Calculated properties

crystal  space group  case  theory  remark  result  observed
Ti3TaNi2Al6 (100)  P2/m  13.5 Å film  GGA-PBEsol  -  workfunction 4.8 eV  -
Cu3Ni (111)  Pm-3m  8.2 Å film  GGA-PBE  -  DOS within ~0.2 eV of EF 0.521 states/eV per atom  -
hexagonal WSi2  P6222  (0001) surface, 6.6 Å film  GGA-PBEsol  -  calculated energy gap 0.0 eV  WSi2 (hexagonal, P6222): band gap 0.4 eV (film, thermal gap from intrinsic region above 800 K, metastable phase, sheet resistivity vs temperature)
LaLuB12  Fm-3m  -  GGA-PBEsol  doubtful: the cell and its end members may not have kept one structure  energy of mixing ΔE_mix (reference states: LuB6 and LaB6, both in space group Pm-3m) 2.768 meV per atom  -
WMo2S6  -  Mo_W[0] in a sheet, 36-atom cell  HSE06@PBE  -  EA 3.7 eV  -
CoRhAl4  R-3m  (11-20) surface, 4.1 Å film  GGA-PBE  -  ⟨dNN⟩ 2.366 Å; extent of the slab's atomic coordinates along the surface normal 2.182 Å; smallest interatomic separation 2.337 Å  -
HfZrMo4  F-43m  -  LAK  -  DOS within ~0.4 eV of EF 0.504 states/eV per atom  -
ε-MoO3  -  F_O (site 2 of 3), 1 in 24  r²SCAN  doubtful: the moment doesn't fit the electron count, so bands are partly filled on this k-mesh  net μ_spin per cell 0.556 μ_B; max. atomic spin moment ms 0.062 μ_B  -